adsorbed atomic silicon on Si-terminated NiSi₂(111), periodic surface cell of 1.15 square nanometres; rev-vdW-DF2 (remark: at best metastable in rev-vdW-DF2); work function of the adsorbate-covered surface at 16.5 per nm²: 4.76 eV; adsorbate Bader charge, averaged over the adlayer, at 16.5 adsorbates/nm²: 0.04 e
pseudomorphic Au overlayer on W(110), 2 ML; r2SCAN+rVV10; E_vac − EF: 5.08 eV; shortest interfacial bond length to substrate W: 2.85 angstrom; q_Bader per atom (first layer): -0.26 e; top-layer spin magnetic moment per atom (Hirshfeld, absolute value): 0.00 μ_B; d-band center (εd) of the topmost layer relative to EF: -3.80 eV